ωB97M-V/SMD//B3LYP-D4 run on Ge–Si bond cleavage in Ge(GeH₃)(SiH₃)(OH)-SiH₃ (a cluster model of SiGe) by OH⁻ in aqueous solution, 3 additional explicit water molecules, 1 M etchant, direct pathway without an adduct, not the lowest path found (remark: this method missed its lab check; rough, as a constrained structure stands in for a saddle; ωB97M-V's barriers for Ge and SiGe are far above those from measured etch rates) finished: Gibbs energy barrier at 25 °C (largest rise from the reactants or any minimum reached first) = 88.3 kJ/mol